Simulation summary

When gaseous In(NHMe)3⁺ (doublet, cation of: tris(methylamido)indium) is calculated with ωB97X-D3(BJ), the smallest indium–nitrogen internuclear separation (central atom to ligand) is 1.950 Å, the longest center-to-ligand In–N distance is 2.260 Å, the smallest ∠(N–In–N) is 98 degrees and the largest angle subtended at In by two N atoms is 156 degrees.